DFT results

1. Cs2ScAlTe4 in No. 5, +2% biaxial strain in the (001) plane: DFT (LDA) E_strain 2.542 meV atom⁻¹, average in-plane stress (tensile positive) 0.534 GPa